binary-encounter-Bethe (BEB) theory on Hartree-Fock orbitals with an ωB97M-V threshold run on gaseous SiF2(NHtBu), name: (tert-butylamido)difluorosilicon (remark: not checked against measurements) finished: total electron-impact ionization cross section at 10 eV = 0.187 Å², total electron-impact ionization cross section at 12 eV = 0.451 Å², total electron-impact ionization cross section at 15 eV = 1.28 Å², total electron-impact ionization cross section at 20 eV = 4.17 Å², total electron-impact ionization cross section at 30 eV = 9.47 Å², total electron-impact ionization cross section at 50 eV = 14.5 Å²
binary-encounter-Bethe (BEB) theory on Hartree-Fock orbitals with an ωB97M-V threshold run on gaseous SeMe, name: methylselenium (remark: not checked against measurements) finished: total electron-impact ionization cross section at 10 eV = 0.221 Å², total electron-impact ionization cross section at 12 eV = 0.774 Å², total electron-impact ionization cross section at 15 eV = 1.80 Å², total electron-impact ionization cross section at 20 eV = 3.48 Å², total electron-impact ionization cross section at 30 eV = 5.65 Å², total electron-impact ionization cross section at 50 eV = 7.15 Å²
binary-encounter-Bethe (BEB) theory on Hartree-Fock orbitals with an ωB97M-V threshold run on gaseous MoOCl2, name: dichlorooxomolybdenum (remark: not checked against measurements; Hartree-Fock's electronic state may differ from DFT's) finished: total electron-impact ionization cross section at 10 eV = 0.0202 Å², total electron-impact ionization cross section at 12 eV = 0.148 Å², total electron-impact ionization cross section at 15 eV = 1.06 Å², total electron-impact ionization cross section at 20 eV = 3.65 Å², total electron-impact ionization cross section at 30 eV = 7.22 Å², total electron-impact ionization cross section at 50 eV = 10.2 Å²
binary-encounter-Bethe (BEB) theory on Hartree-Fock orbitals with an ωB97M-V threshold run on gaseous Mo(tBu)Cl5, name: (tert-butyl)pentachloromolybdenum (remark: not checked against measurements; Hartree-Fock's electronic state may differ from DFT's) finished: total electron-impact ionization cross section at 10 eV = 0.0926 Å², total electron-impact ionization cross section at 12 eV = 0.565 Å², total electron-impact ionization cross section at 15 eV = 3.23 Å², total electron-impact ionization cross section at 20 eV = 9.97 Å², total electron-impact ionization cross section at 30 eV = 19.6 Å², total electron-impact ionization cross section at 50 eV = 27.6 Å²
binary-encounter-Bethe (BEB) theory on Hartree-Fock orbitals with an ωB97M-V threshold run on gaseous SiH(vinyl), name: hydrido(vinyl)silicon (remark: not checked against measurements) finished: total electron-impact ionization cross section at 10 eV = 0.398 Å², total electron-impact ionization cross section at 12 eV = 1.12 Å², total electron-impact ionization cross section at 15 eV = 2.46 Å², total electron-impact ionization cross section at 20 eV = 4.49 Å², total electron-impact ionization cross section at 30 eV = 7.18 Å², total electron-impact ionization cross section at 50 eV = 8.96 Å²
binary-encounter-Bethe (BEB) theory on Hartree-Fock orbitals with an ωB97M-V threshold run on gaseous Hf(GeH3)Cl3, name: trichloro(germyl)hafnium (remark: not checked against measurements; Hartree-Fock's electronic state may differ from DFT's) finished: total electron-impact ionization cross section at 10 eV = 0.0525 Å², total electron-impact ionization cross section at 12 eV = 0.449 Å², total electron-impact ionization cross section at 15 eV = 2.16 Å², total electron-impact ionization cross section at 20 eV = 6.64 Å², total electron-impact ionization cross section at 30 eV = 12.3 Å², total electron-impact ionization cross section at 50 eV = 16.3 Å²
binary-encounter-Bethe (BEB) theory on Hartree-Fock orbitals with an ωB97M-V threshold run on gaseous Si2Me6, name: hexamethyldisilane (remark: not checked against measurements) finished: total electron-impact ionization cross section at 10 eV = 0.313 Å², total electron-impact ionization cross section at 12 eV = 0.927 Å², total electron-impact ionization cross section at 15 eV = 2.89 Å², total electron-impact ionization cross section at 20 eV = 8.76 Å², total electron-impact ionization cross section at 30 eV = 16.9 Å², total electron-impact ionization cross section at 50 eV = 23.2 Å²
binary-encounter-Bethe (BEB) theory on Hartree-Fock orbitals with an ωB97M-V threshold run on gaseous MoSCl2, name: dichlorosulfidomolybdenum (remark: not checked against measurements; Hartree-Fock's electronic state may differ from DFT's) finished: total electron-impact ionization cross section at 10 eV = 0.0635 Å², total electron-impact ionization cross section at 12 eV = 0.283 Å², total electron-impact ionization cross section at 15 eV = 1.79 Å², total electron-impact ionization cross section at 20 eV = 5.27 Å², total electron-impact ionization cross section at 30 eV = 9.57 Å², total electron-impact ionization cross section at 50 eV = 12.9 Å²
binary-encounter-Bethe (BEB) theory on Hartree-Fock orbitals with an ωB97M-V threshold run on gaseous SiCl3(NEt2), name: trichloro(diethylamino)silane (remark: not checked against measurements) finished: total electron-impact ionization cross section at 10 eV = 0.158 Å², total electron-impact ionization cross section at 12 eV = 0.452 Å², total electron-impact ionization cross section at 15 eV = 2.13 Å², total electron-impact ionization cross section at 20 eV = 7.43 Å², total electron-impact ionization cross section at 30 eV = 15.3 Å², total electron-impact ionization cross section at 50 eV = 22.1 Å²
binary-encounter-Bethe (BEB) theory on Hartree-Fock orbitals with an ωB97M-V threshold run on gaseous B(NHMe)3, name: tris(methylamino)borane (remark: not checked against measurements) finished: total electron-impact ionization cross section at 10 eV = 0.618 Å², total electron-impact ionization cross section at 12 eV = 1.34 Å², total electron-impact ionization cross section at 15 eV = 2.66 Å², total electron-impact ionization cross section at 20 eV = 6.15 Å², total electron-impact ionization cross section at 30 eV = 11.6 Å², total electron-impact ionization cross section at 50 eV = 16.4 Å²
binary-encounter-Bethe (BEB) theory on Hartree-Fock orbitals with an ωB97M-V threshold run on gaseous BiOCl, name: chlorooxobismuth (remark: not checked against measurements) finished: total electron-impact ionization cross section at 10 eV = 0.00919 Å², total electron-impact ionization cross section at 12 eV = 0.318 Å², total electron-impact ionization cross section at 15 eV = 1.53 Å², total electron-impact ionization cross section at 20 eV = 3.64 Å², total electron-impact ionization cross section at 30 eV = 6.38 Å², total electron-impact ionization cross section at 50 eV = 8.52 Å²
binary-encounter-Bethe (BEB) theory on Hartree-Fock orbitals with an ωB97M-V threshold run on gaseous VI3, name: vanadium triiodide (remark: not checked against measurements; its ionization threshold is unsure; Hartree-Fock's electronic state may differ from DFT's) finished: total electron-impact ionization cross section at 10 eV = 0.153 Å², total electron-impact ionization cross section at 12 eV = 1.51 Å², total electron-impact ionization cross section at 15 eV = 5.20 Å², total electron-impact ionization cross section at 20 eV = 9.97 Å², total electron-impact ionization cross section at 30 eV = 15.1 Å², total electron-impact ionization cross section at 50 eV = 18.0 Å²
binary-encounter-Bethe (BEB) theory on Hartree-Fock orbitals with an ωB97M-V threshold run on gaseous Hf(SiH3)4, name: tetrakis(silyl)hafnium (remark: not checked against measurements; Hartree-Fock's electronic state may differ from DFT's) finished: total electron-impact ionization cross section at 10 eV = 0.671 Å², total electron-impact ionization cross section at 12 eV = 2.10 Å², total electron-impact ionization cross section at 15 eV = 5.68 Å², total electron-impact ionization cross section at 20 eV = 11.7 Å², total electron-impact ionization cross section at 30 eV = 19.2 Å², total electron-impact ionization cross section at 50 eV = 23.2 Å²
binary-encounter-Bethe (BEB) theory on Hartree-Fock orbitals with an ωB97M-V threshold run on gaseous AlCl2(SMe), name: dichloro(methanethiolato)aluminium (remark: not checked against measurements) finished: total electron-impact ionization cross section at 10 eV = 0.0441 Å², total electron-impact ionization cross section at 12 eV = 0.466 Å², total electron-impact ionization cross section at 15 eV = 2.07 Å², total electron-impact ionization cross section at 20 eV = 5.76 Å², total electron-impact ionization cross section at 30 eV = 10.6 Å², total electron-impact ionization cross section at 50 eV = 14.3 Å²
binary-encounter-Bethe (BEB) theory on Hartree-Fock orbitals with an ωB97M-V threshold run on gaseous BMe2(NEt2), name: (diethylamino)dimethylborane (remark: not checked against measurements) finished: total electron-impact ionization cross section at 10 eV = 0.198 Å², total electron-impact ionization cross section at 12 eV = 0.547 Å², total electron-impact ionization cross section at 15 eV = 1.91 Å², total electron-impact ionization cross section at 20 eV = 6.41 Å², total electron-impact ionization cross section at 30 eV = 13.2 Å², total electron-impact ionization cross section at 50 eV = 19.0 Å²
binary-encounter-Bethe (BEB) theory on Hartree-Fock orbitals with an ωB97M-V threshold run on gaseous CS2, name: carbon disulfide (remark: not checked against measurements) finished: total electron-impact ionization cross section at 10 eV = 0.00492 Å², total electron-impact ionization cross section at 12 eV = 0.713 Å², total electron-impact ionization cross section at 15 eV = 1.77 Å², total electron-impact ionization cross section at 20 eV = 3.79 Å², total electron-impact ionization cross section at 30 eV = 6.36 Å², total electron-impact ionization cross section at 50 eV = 8.19 Å²
binary-encounter-Bethe (BEB) theory on Hartree-Fock orbitals with an ωB97M-V threshold run on gaseous YH(vinyl)2, name: hydridodivinylyttrium (remark: not checked against measurements; Hartree-Fock's electronic state may differ from DFT's) finished: total electron-impact ionization cross section at 10 eV = 0.241 Å², total electron-impact ionization cross section at 12 eV = 1.55 Å², total electron-impact ionization cross section at 15 eV = 3.67 Å², total electron-impact ionization cross section at 20 eV = 6.91 Å², total electron-impact ionization cross section at 30 eV = 11.2 Å², total electron-impact ionization cross section at 50 eV = 14.4 Å²
binary-encounter-Bethe (BEB) theory on Hartree-Fock orbitals with an ωB97M-V threshold run on gaseous CrBr, name: chromium monobromide (remark: not checked against measurements; Hartree-Fock's electronic state may differ from DFT's) finished: total electron-impact ionization cross section at 10 eV = 0.248 Å², total electron-impact ionization cross section at 12 eV = 1.04 Å², total electron-impact ionization cross section at 15 eV = 2.59 Å², total electron-impact ionization cross section at 20 eV = 4.61 Å², total electron-impact ionization cross section at 30 eV = 6.77 Å², total electron-impact ionization cross section at 50 eV = 8.06 Å²
binary-encounter-Bethe (BEB) theory on Hartree-Fock orbitals with an ωB97M-V threshold run on gaseous SnH2(OMe), name: dihydrido(methoxo)tin (remark: not checked against measurements) finished: total electron-impact ionization cross section at 10 eV = 0.271 Å², total electron-impact ionization cross section at 12 eV = 0.594 Å², total electron-impact ionization cross section at 15 eV = 1.63 Å², total electron-impact ionization cross section at 20 eV = 3.61 Å², total electron-impact ionization cross section at 30 eV = 6.46 Å², total electron-impact ionization cross section at 50 eV = 8.60 Å²
binary-encounter-Bethe (BEB) theory on Hartree-Fock orbitals with an ωB97M-V threshold run on gaseous Sc(NH2)3, name: triamidoscandium (remark: not checked against measurements; Hartree-Fock's electronic state may differ from DFT's) finished: total electron-impact ionization cross section at 10 eV = 0.148 Å², total electron-impact ionization cross section at 12 eV = 0.917 Å², total electron-impact ionization cross section at 15 eV = 2.24 Å², total electron-impact ionization cross section at 20 eV = 4.76 Å², total electron-impact ionization cross section at 30 eV = 8.12 Å², total electron-impact ionization cross section at 50 eV = 10.9 Å²
binary-encounter-Bethe (BEB) theory on Hartree-Fock orbitals with an ωB97M-V threshold run on gaseous Re(O)H, name: hydridooxorhenium (remark: not checked against measurements; Hartree-Fock's electronic state may differ from DFT's; a ground state's spin is unsure) finished: total electron-impact ionization cross section at 10 eV = 0.124 Å², total electron-impact ionization cross section at 12 eV = 0.501 Å², total electron-impact ionization cross section at 15 eV = 1.27 Å², total electron-impact ionization cross section at 20 eV = 2.85 Å², total electron-impact ionization cross section at 30 eV = 4.92 Å², total electron-impact ionization cross section at 50 eV = 6.48 Å²
binary-encounter-Bethe (BEB) theory on Hartree-Fock orbitals with an ωB97M-V threshold run on gaseous AlMe2(CH2Ph), name: (benzyl)dimethylaluminium (remark: not checked against measurements) finished: total electron-impact ionization cross section at 10 eV = 0.585 Å², total electron-impact ionization cross section at 12 eV = 1.65 Å², total electron-impact ionization cross section at 15 eV = 3.90 Å², total electron-impact ionization cross section at 20 eV = 9.26 Å², total electron-impact ionization cross section at 30 eV = 16.9 Å², total electron-impact ionization cross section at 50 eV = 23.0 Å²
binary-encounter-Bethe (BEB) theory on Hartree-Fock orbitals with an ωB97M-V threshold run on gaseous Sb(NH2)3, name: triamidoantimony (remark: not checked against measurements) finished: total electron-impact ionization cross section at 10 eV = 0.256 Å², total electron-impact ionization cross section at 12 eV = 0.874 Å², total electron-impact ionization cross section at 15 eV = 2.28 Å², total electron-impact ionization cross section at 20 eV = 4.77 Å², total electron-impact ionization cross section at 30 eV = 8.39 Å², total electron-impact ionization cross section at 50 eV = 11.3 Å²
binary-encounter-Bethe (BEB) theory on Hartree-Fock orbitals with an ωB97M-V threshold run on gaseous Ru(O2CH)3, name: tris(formato)ruthenium (remark: not checked against measurements; its ionization threshold is unsure; Hartree-Fock's electronic state may differ from DFT's) finished: total electron-impact ionization cross section at 10 eV = 0.0531 Å², total electron-impact ionization cross section at 12 eV = 0.235 Å², total electron-impact ionization cross section at 15 eV = 0.966 Å², total electron-impact ionization cross section at 20 eV = 3.55 Å², total electron-impact ionization cross section at 30 eV = 8.85 Å², total electron-impact ionization cross section at 50 eV = 14.3 Å²